First-principles data

Formula; Space group; Method; Result
K2NaNpCl6; P21/c; r2SCAN+rVV10; "absolute local spin moment on Np including SOC 3.55 Bohr magnetons; net spin moment with SOC 3.88 μB per formula unit"
Eu3HgO; Pm-3m; r2SCAN+rVV10; "absolute local spin moment on Eu including SOC 6.66 Bohr magnetons; absolute local spin moment on Hg including SOC 0.18 Bohr magnetons; net spin moment with SOC 22.08 μB per formula unit"